Calculated properties

Crystal, Case, Method, Remark, est. post-escape outward K.E. of HfCl2O (recoil energy 25.53 eV) [eV], est. post-escape outward K.E. of HfCl2O (recoil energy 28.31 eV) [eV], est. post-escape outward K.E. of HfCl2O (recoil energy 34.81 eV) [eV]
"initially bare monoclinic HfO2(-111), then modified (O replaced by 2 Cl: 0.8 per nm²)", "recoil ejection of Hf from the surface, kick along the outward normal to the Hf atom, which has 5 Hf-O and 2 Hf-Cl bonds to the surface and lies 1.77 Å below the highest atom, 1.31 nm² cell at 0 K", r2SCAN molecular dynamics, not checked against measurements, 4.19, 7.08, 12.39